First-principles data

monoclinic HfS8Sn2Zr (space group C2/m, No. 12) by DFT (LDA) -> density of electronic states g(E) within roughly 0.4 eV on either side of the Fermi level 0.196 states/eV per atom
TiP-type AsZr (space group P63/mmc, No. 194), at 5 GPa by DFT-r2SCAN -> density of electronic states g(E) within roughly 0.2 eV on either side of the Fermi level 0.302 states/eV per atom
tetragonal CuHf3Zn2 (space group P4/mmm, No. 123) by DFT-r2SCAN -> density of electronic states g(E) within roughly 0.2 eV on either side of the Fermi level 0.834 states/eV per atom
hexagonal PdSbSr (space group P63/mmc, No. 194) by PET-OMAD-S (machine-learned potential) -> mean atomic volume 27 Å³ per atom